First-principles data

crystal & case & theory & remark & out-of-plane IR intensity per cell [km/mol] \\
\hline
hydroxylated (101) face of α-cristobalite SiO$_{2}$ with 4.9 OH nm⁻² present as single silanols & band of the umbrella of CH3 bonded to O (2 modes per cell) at the reacting site after the step O-Hf(OMe)3* + H2O → O-Hf(OH)(OMe)2* + MeOH (earlier: Hf(OMe)4 monomer binds at O-H and loses OMe as MeOH), cell area 1.6 nm² & DFT (PBEsol) & not checked against measurements; the product may have lower forms & 0.5 \\
otherwise H-covered Si(001)-2×1 & band of the umbrella of GeH3 bonded to Sn (one mode per cell) at the reacting site after the step Ge2H6(g) → GeH3* + GeH3* (at the two atoms of one dimer (bare Si and bare Sn)), 2.4 nm² cell & r²SCAN+rVV10 & not checked against measurements; the product may have lower forms & 68 \\